First-principles data

Formula & Symmetry & Case & Functional & Strain normal to the (0001) plane [%] \\
\hline
Al4GaN5 & R3m & +1.6% (0001) biaxial strain & DFT-PBEsol & -0.607 \\
Sc2In2AlN5 & R3m & +2.4% biaxial strain in the (0001) plane & DFT-PBEsol & -1.141 \\
chromium(III) fluoride & R-3c & +1.2% (0001) biaxial strain & DFT-PBEsol & -0.757 \\
HgZnSe2 & P3m1 & +0.8% biaxial strain in the (0001) plane & DFT-r2SCAN & -0.606 \\